Computed values

With DFT-r2SCAN, we obtain for La3Zn7Ga4 (#12) a states at the Fermi level per eV per atom of its element (La 5d) of 0.49, a states at the Fermi level per eV per atom of its element (La 4f) of 0.074, a states at the Fermi level per eV per atom of its element (Zn 3d) of 0.008, a states at the Fermi level per eV per atom of its element (Ga 4s) of 0.025 and a states at the Fermi level per eV per atom of its element (Ga 4p) of 0.27.
With DFT-r2SCAN, we obtain for EuPtIn (#62) a states at the Fermi level per eV per atom of its element (Eu 5d) of 0.52, a states at the Fermi level per eV per atom of its element (Eu 4f) of 1.01, a states at the Fermi level per eV per atom of its element (Pt 5d) of 0.24, a states at the Fermi level per eV per atom of its element (In 5s) of 0.055 and a states at the Fermi level per eV per atom of its element (In 5p) of 0.58.
Calculations on Ca2Pt (#189) with DFT-r2SCAN yield a states at the Fermi level per eV per atom of its element (Ca 3d) of 0.27 and a states at the Fermi level per eV per atom of its element (Pt 5d) of 0.078.
Calculations on Sr2Pd (#12) with r2SCAN+rVV10 yield a states at the Fermi level per eV per atom of its element (Sr 4d) of 0.49 and a states at the Fermi level per eV per atom of its element (Pd 4d) of 0.075.
Calculations on RuRhGaSn (#216) with DFT-r2SCAN yield a states at the Fermi level per eV per atom of its element (Ru 4d) of 0.65, a states at the Fermi level per eV per atom of its element (Rh 4d) of 0.42, a states at the Fermi level per eV per atom of its element (Ga 4s) of 0.082, a states at the Fermi level per eV per atom of its element (Ga 4p) of 0.087, a states at the Fermi level per eV per atom of its element (Sn 5s) of 0.066 and a states at the Fermi level per eV per atom of its element (Sn 5p) of 0.095.
Calculations on Ru2ZrIn (#225) with DFT-r2SCAN yield a states at the Fermi level per eV per atom of its element (Ru 4d) of 1.27, a states at the Fermi level per eV per atom of its element (Zr 4d) of 0.50, a states at the Fermi level per eV per atom of its element (In 5s) of 0.16 and a states at the Fermi level per eV per atom of its element (In 5p) of 0.46.
With r2SCAN+rVV10, we obtain for NaSrAg2Te4 (#107) a states at the Fermi level per eV per atom of its element (Ag 4d) of 0.066, a states at the Fermi level per eV per atom of its element (Sr 4d) of 0.034, a states at the Fermi level per eV per atom of its element (Te 5s) of 0.012 and a states at the Fermi level per eV per atom of its element (Te 5p) of 0.34.
With r2SCAN+rVV10, we obtain for SrCaIrAl (R3m) a states at the Fermi level per eV per atom of its element (Sr 4d) of 0.55, a states at the Fermi level per eV per atom of its element (Ca 3d) of 0.33, a states at the Fermi level per eV per atom of its element (Ir 5d) of 0.34 and a states at the Fermi level per eV per atom of its element (Al 3p) of 0.46.
Calculations on UNp2HfN4 (#10) with DFT-r2SCAN yield a states at the Fermi level per eV per atom of its element (U 6d) of 0.21, a states at the Fermi level per eV per atom of its element (U 5f) of 0.97, a states at the Fermi level per eV per atom of its element (Np 6d) of 0.25, a states at the Fermi level per eV per atom of its element (Np 5f) of 0.84, a states at the Fermi level per eV per atom of its element (Hf 5d) of 0.21 and a states at the Fermi level per eV per atom of its element (N 2p) of 0.034.
With r2SCAN+U, we obtain for Pa2NpO6 (#164) a states at the Fermi level per eV per atom of its element (Pa 6d) of 0.041, a states at the Fermi level per eV per atom of its element (Pa 5f) of 1.24, a states at the Fermi level per eV per atom of its element (Np 6d) of 0.030, a states at the Fermi level per eV per atom of its element (Np 5f) of 0.072 and a states at the Fermi level per eV per atom of its element (O 2p) of 0.017.
Calculations on PdSb2 (Pa-3) with DFT-r2SCAN yield a states at the Fermi level per eV per atom of its element (Pd 4d) of 0.11, a states at the Fermi level per eV per atom of its element (Sb 5s) of 0.034 and a states at the Fermi level per eV per atom of its element (Sb 5p) of 0.33.
With DFT-r2SCAN, we obtain for La3Ir2Sn4 (#12) a states at the Fermi level per eV per atom of its element (La 5d) of 0.75, a states at the Fermi level per eV per atom of its element (La 4f) of 0.067, a states at the Fermi level per eV per atom of its element (Ir 5d) of 0.42, a states at the Fermi level per eV per atom of its element (Sn 5s) of 0.026 and a states at the Fermi level per eV per atom of its element (Sn 5p) of 0.25.
Calculations on Ti4CrIr3 (P4/mmm) with DFT-r2SCAN yield a states at the Fermi level per eV per atom of its element (Ti 3d) of 0.74, a states at the Fermi level per eV per atom of its element (Cr 3d) of 0.61 and a states at the Fermi level per eV per atom of its element (Ir 5d) of 0.74.
Calculations on La2MoN3 (Immm) with DFT-r2SCAN yield a states at the Fermi level per eV per atom of its element (La 5d) of 0.36, a states at the Fermi level per eV per atom of its element (La 4f) of 0.077, a states at the Fermi level per eV per atom of its element (Mo 4d) of 1.17 and a states at the Fermi level per eV per atom of its element (N 2p) of 0.18.
Calculations on Y5Ru2Sb (#140) with DFT-r2SCAN yield a states at the Fermi level per eV per atom of its element (Y 4d) of 0.80, a states at the Fermi level per eV per atom of its element (Ru 4d) of 0.57, a states at the Fermi level per eV per atom of its element (Sb 5s) of 0.014 and a states at the Fermi level per eV per atom of its element (Sb 5p) of 0.21.
Calculations on Hf2CrNi (#123) with DFT-r2SCAN yield a states at the Fermi level per eV per atom of its element (Hf 5d) of 0.63, a states at the Fermi level per eV per atom of its element (Cr 3d) of 0.88 and a states at the Fermi level per eV per atom of its element (Ni 3d) of 0.62.
Calculations on FeCo4 (#12) with DFT-r2SCAN yield a states at the Fermi level per eV per atom of its element (Fe 3d) of 0.39 and a states at the Fermi level per eV per atom of its element (Co 3d) of 0.74.
With DFT-r2SCAN, we obtain for Hf3CoNi2Al3 (P-62m) a states at the Fermi level per eV per atom of its element (Hf 5d) of 0.62, a states at the Fermi level per eV per atom of its element (Co 3d) of 0.79, a states at the Fermi level per eV per atom of its element (Ni 3d) of 0.35 and a states at the Fermi level per eV per atom of its element (Al 3p) of 0.35.
With r2SCAN+U, we obtain for Ba4LaMn3O12 (R-3m) a states at the Fermi level per eV per atom of its element (Ba 5d) of 0.049, a states at the Fermi level per eV per atom of its element (La 5d) of 0.071, a states at the Fermi level per eV per atom of its element (La 4f) of 0.068, a states at the Fermi level per eV per atom of its element (Mn 3d) of 0.59 and a states at the Fermi level per eV per atom of its element (O 2p) of 0.63.
Calculations on RhTi5S10 (#2) with DFT-r2SCAN yield a states at the Fermi level per eV per atom of its element (Rh 4d) of 0.70, a states at the Fermi level per eV per atom of its element (Ti 3d) of 0.62 and a states at the Fermi level per eV per atom of its element (S 3p) of 0.10.
Calculations on SrCaCuSb2 (Cmc21) with r2SCAN+rVV10 yield a states at the Fermi level per eV per atom of its element (Sr 4d) of 0.31, a states at the Fermi level per eV per atom of its element (Ca 3d) of 0.21, a states at the Fermi level per eV per atom of its element (Cu 3d) of 0.36, a states at the Fermi level per eV per atom of its element (Sb 5s) of 0.013 and a states at the Fermi level per eV per atom of its element (Sb 5p) of 0.83.
With DFT-r2SCAN, we obtain for LaAg6Zn2 (#123) a states at the Fermi level per eV per atom of its element (La 5d) of 1.34, a states at the Fermi level per eV per atom of its element (La 4f) of 0.11, a states at the Fermi level per eV per atom of its element (Ag 4d) of 0.043 and a states at the Fermi level per eV per atom of its element (Zn 3d) of 0.013.
Calculations on Y5AlSe4 (#87) with DFT-r2SCAN yield a states at the Fermi level per eV per atom of its element (Y 4d) of 0.49, a states at the Fermi level per eV per atom of its element (Al 3p) of 0.24 and a states at the Fermi level per eV per atom of its element (Se 4p) of 0.059.
Calculations on Y10NiSb5 (Pmc21) with r2SCAN+rVV10 yield a states at the Fermi level per eV per atom of its element (Y 4d) of 0.73, a states at the Fermi level per eV per atom of its element (Ni 3d) of 0.34, a states at the Fermi level per eV per atom of its element (Sb 5s) of 0.008 and a states at the Fermi level per eV per atom of its element (Sb 5p) of 0.072.